Simulation summary

TlBaI3 (R3c) by DFT (PBE) => density 4.49 g/cm³, energy above competing phases 21 meV/atom, cohesive energy 2.91 eV/atom
hexagonal RbBaBi (No. 189) by r2SCAN+rVV10 => energy of formation -0.8 eV per atom
orthorhombic La2NiO3F2 (No. 66) by r2SCAN+U => largest altermagnetic splitting 0.22 eV, mean altermagnetic splitting 0.016 eV, lead of the best altermagnetic order over the best other -0.2 meV per magnetic atom
orthorhombic PaO2I (No. 63) by r2SCAN+rVV10 => net moment 0.0 μB per atom
Sm2MnVO6 (P21/c) by r2SCAN+U (remark: 4f moments left out) => largest atomic moment 4.12 μB, magnetisation 0.00 T, lead of parallel spins over the best other order -2 meV per magnetic atom
MnUN2 (Pmmn) by r2SCAN meta-GGA => density 9.45 g/cm³, cohesive energy 5.64 eV/atom, states at Fermi level 0.09 per eV per atom
BiHg3Te4Br (P63mc) by r2SCAN+D4 => net moment 0.0 μB per atom
orthorhombic Mn3Ga2Al (No. 65) by DFT (PBE) => energy of formation -0.2 eV per atom